DFT results

crystal & symmetry & method & result \\
\hline
N2O3 (dinitrogen trioxide) & No. 19 & r²SCAN+rVV10 and r²SCAN & largest longitudinal piezoelectric stress constant 0.05 C/m2; magnitude of the hydrostatic piezoelectric coefficient d_h 0.0 pC/N; (k_t²)_max 0.3 %; maximum e_31,f of a clamped film 0.20 C/m2; maximum piezoelectric energy-harvesting figure of merit (FOM) 0.8 GPa \\
ordered AgAlSe1.5S0.5 & No. 5 & r2SCAN & largest longitudinal piezoelectric stress constant 0.30 C/m2; maximum longitudinal piezoelectric coefficient d_33* 7.0 pC/N; maximum shear piezoelectric coefficient d 18.0 pC/N; largest longitudinal piezoelectric voltage constant 89.6 mV m/N; (k_t²)_max 1.4 %; highest electromechanical coupling k² in the thickness-shear mode 4.9 % \\
Cu2HgSiTe2S2 & No. 5 & r2SCAN & largest longitudinal piezoelectric stress constant 0.38 C/m2; maximum longitudinal piezoelectric coefficient d_33* 3.9 pC/N; maximum shear piezoelectric coefficient d 9.9 pC/N; magnitude of the hydrostatic piezoelectric coefficient d_h 3.5 pC/N; largest longitudinal piezoelectric voltage constant 28.9 mV m/N; (k_t²)_max 1.0 % \\
VRuAs & F-43m & r2SCAN & largest longitudinal piezoelectric stress constant 1.82 C/m2; maximum longitudinal piezoelectric coefficient d_33* 12.7 pC/N; maximum shear piezoelectric coefficient d 22.0 pC/N; magnitude of the hydrostatic piezoelectric coefficient d_h 0.0 pC/N; largest longitudinal piezoelectric voltage constant 29.3 mV m/N; (k_t²)_max 2.8 % \\
TiMnRhSi & F-43m & r2SCAN & largest longitudinal piezoelectric stress constant 0.70 C/m2; maximum longitudinal piezoelectric coefficient d_33* 2.8 pC/N; maximum shear piezoelectric coefficient d 4.8 pC/N; magnitude of the hydrostatic piezoelectric coefficient d_h 0.0 pC/N; largest longitudinal piezoelectric voltage constant 5.9 mV m/N; (k_t²)_max 0.3 % \\
epsilon-indium monoselenide & - & r²SCAN+rVV10 and r²SCAN & largest longitudinal piezoelectric stress constant 0.00 C/m2; maximum longitudinal piezoelectric coefficient d_33* 0.1 pC/N; maximum shear piezoelectric coefficient d 0.2 pC/N; magnitude of the hydrostatic piezoelectric coefficient d_h 0.0 pC/N; largest longitudinal piezoelectric voltage constant 1.0 mV m/N; (k_t²)_max 0.0 % \\
FeInTeO6 & P42nm & r²SCAN+U and HSE06 & largest longitudinal piezoelectric stress constant 0.12 C/m2; maximum longitudinal piezoelectric coefficient d_33* 0.7 pC/N; maximum shear piezoelectric coefficient d 1.9 pC/N; magnitude of the hydrostatic piezoelectric coefficient d_h 0.0 pC/N; largest longitudinal piezoelectric voltage constant 5.8 mV m/N; (k_t²)_max 0.0 % \\
Zn3BeSe4 & No. 215 & r2SCAN & largest longitudinal piezoelectric stress constant 0.05 C/m2; maximum longitudinal piezoelectric coefficient d_33* 0.5 pC/N; maximum shear piezoelectric coefficient d 0.9 pC/N; magnitude of the hydrostatic piezoelectric coefficient d_h 0.0 pC/N; largest longitudinal piezoelectric voltage constant 6.7 mV m/N; (k_t²)_max 0.0 % \\
CdIn2GeN4 & I-42m & r2SCAN & largest longitudinal piezoelectric stress constant 0.71 C/m2; maximum longitudinal piezoelectric coefficient d_33* 3.8 pC/N; maximum shear piezoelectric coefficient d 6.9 pC/N; magnitude of the hydrostatic piezoelectric coefficient d_h 0.0 pC/N; largest longitudinal piezoelectric voltage constant 31.9 mV m/N; (k_t²)_max 1.6 % \\
Cu2In2SiS6 & Cc & r2SCAN & largest longitudinal piezoelectric stress constant 0.45 C/m2; maximum longitudinal piezoelectric coefficient d_33* 6.4 pC/N; maximum shear piezoelectric coefficient d 11.0 pC/N; magnitude of the hydrostatic piezoelectric coefficient d_h 3.7 pC/N; largest longitudinal piezoelectric voltage constant 59.3 mV m/N; (k_t²)_max 2.1 % \\
BaCo(CO3)F2 & No. 173 & r²SCAN+U and HSE06 & largest longitudinal piezoelectric stress constant 0.30 C/m2; maximum longitudinal piezoelectric coefficient d_33* 3.8 pC/N; maximum shear piezoelectric coefficient d 3.0 pC/N; magnitude of the hydrostatic piezoelectric coefficient d_h 3.6 pC/N; largest longitudinal piezoelectric voltage constant 58.6 mV m/N; (k_t²)_max 1.8 % \\
SrMg3TiN4 & No. 8 & r2SCAN & largest longitudinal piezoelectric stress constant 0.58 C/m2; maximum longitudinal piezoelectric coefficient d_33* 3.4 pC/N; maximum shear piezoelectric coefficient d 5.3 pC/N; magnitude of the hydrostatic piezoelectric coefficient d_h 2.6 pC/N; largest longitudinal piezoelectric voltage constant 24.5 mV m/N; (k_t²)_max 1.2 % \\
Sr2YGaS5 & No. 36 & r2SCAN & largest longitudinal piezoelectric stress constant 0.11 C/m2; maximum longitudinal piezoelectric coefficient d_33* 5.5 pC/N; maximum shear piezoelectric coefficient d 9.5 pC/N; magnitude of the hydrostatic piezoelectric coefficient d_h 1.8 pC/N; largest longitudinal piezoelectric voltage constant 50.3 mV m/N; (k_t²)_max 0.1 % \\
La2Bi4O9 & C2 & r2SCAN & largest longitudinal piezoelectric stress constant 1.77 C/m2; maximum longitudinal piezoelectric coefficient d_33* 24.0 pC/N; maximum shear piezoelectric coefficient d 56.4 pC/N; magnitude of the hydrostatic piezoelectric coefficient d_h 6.2 pC/N; largest longitudinal piezoelectric voltage constant 59.5 mV m/N; (k_t²)_max 7.0 % \\
ordered Ba0.5Sr0.5MoO4 & No. 119 & r2SCAN & largest longitudinal piezoelectric stress constant 0.05 C/m2; maximum longitudinal piezoelectric coefficient d_33* 1.3 pC/N; maximum shear piezoelectric coefficient d 3.3 pC/N; magnitude of the hydrostatic piezoelectric coefficient d_h 0.0 pC/N; largest longitudinal piezoelectric voltage constant 20.2 mV m/N; (k_t²)_max 0.0 % \\
Mg4SiS6 & No. 9 & r2SCAN & largest longitudinal piezoelectric stress constant 0.45 C/m2; maximum longitudinal piezoelectric coefficient d_33* 10.8 pC/N; maximum shear piezoelectric coefficient d 20.3 pC/N; magnitude of the hydrostatic piezoelectric coefficient d_h 3.3 pC/N; largest longitudinal piezoelectric voltage constant 113 mV m/N; (k_t²)_max 3.3 % \\
ZnSiSb2 & No. 122 & r²SCAN+rVV10 and r²SCAN & largest longitudinal piezoelectric stress constant 0.07 C/m2; maximum longitudinal piezoelectric coefficient d_33* 0.8 pC/N; maximum shear piezoelectric coefficient d 2.5 pC/N; magnitude of the hydrostatic piezoelectric coefficient d_h 0.0 pC/N; largest longitudinal piezoelectric voltage constant 5.7 mV m/N; (k_t²)_max 0.0 % \\
TaO(PO4) (tantalum oxyphosphate) & No. 9 & r2SCAN & largest longitudinal piezoelectric stress constant 11.6 C/m2; maximum longitudinal piezoelectric coefficient d_33* 56.7 pC/N; maximum shear piezoelectric coefficient d 66.3 pC/N; magnitude of the hydrostatic piezoelectric coefficient d_h 15.3 pC/N; largest longitudinal piezoelectric voltage constant 32.7 mV m/N; (k_t²)_max 32.0 % \\
defect chalcopyrite ZnGa2Se4 & I-4 & r2SCAN & largest longitudinal piezoelectric stress constant 0.07 C/m2; maximum longitudinal piezoelectric coefficient d_33* 1.0 pC/N; maximum shear piezoelectric coefficient d 2.1 pC/N; magnitude of the hydrostatic piezoelectric coefficient d_h 0.0 pC/N; largest longitudinal piezoelectric voltage constant 11.0 mV m/N; (k_t²)_max 0.1 % \\
Ge & P43212 & r2SCAN & largest longitudinal piezoelectric stress constant 0.00 C/m2; maximum longitudinal piezoelectric coefficient d_33* 0.0 pC/N; maximum shear piezoelectric coefficient d 3.6 pC/N; magnitude of the hydrostatic piezoelectric coefficient d_h 0.0 pC/N; largest longitudinal piezoelectric voltage constant 0.0 mV m/N; (k_t²)_max 0.0 % \\
La3FeGaS7 & P63 & r²SCAN and HSE06 & largest longitudinal piezoelectric stress constant 1.71 C/m2; maximum longitudinal piezoelectric coefficient d_33* 54.8 pC/N; maximum shear piezoelectric coefficient d 58.0 pC/N; magnitude of the hydrostatic piezoelectric coefficient d_h 15.4 pC/N; largest longitudinal piezoelectric voltage constant 189 mV m/N; (k_t²)_max 19.4 % \\
sulvanite-type copper tantalum sulfide & - & r2SCAN & largest longitudinal piezoelectric stress constant 0.11 C/m2; maximum longitudinal piezoelectric coefficient d_33* 2.9 pC/N; maximum shear piezoelectric coefficient d 5.0 pC/N; magnitude of the hydrostatic piezoelectric coefficient d_h 0.0 pC/N; largest longitudinal piezoelectric voltage constant 52.8 mV m/N; (k_t²)_max 0.4 % \\
SrRuIrO6 & P312 & r²SCAN and HSE06 & largest longitudinal piezoelectric stress constant 0.29 C/m2; maximum longitudinal piezoelectric coefficient d_33* 3.1 pC/N; maximum shear piezoelectric coefficient d 6.3 pC/N; magnitude of the hydrostatic piezoelectric coefficient d_h 0.0 pC/N; largest longitudinal piezoelectric voltage constant 18.9 mV m/N; (k_t²)_max 0.2 % \\
CrN2 (chromium dinitride) & No. 187 & r2SCAN & largest longitudinal piezoelectric stress constant 1.31 C/m2; maximum longitudinal piezoelectric coefficient d_33* 3.4 pC/N; maximum shear piezoelectric coefficient d 6.8 pC/N; magnitude of the hydrostatic piezoelectric coefficient d_h 0.0 pC/N; largest longitudinal piezoelectric voltage constant 17.2 mV m/N; (k_t²)_max 1.6 % \\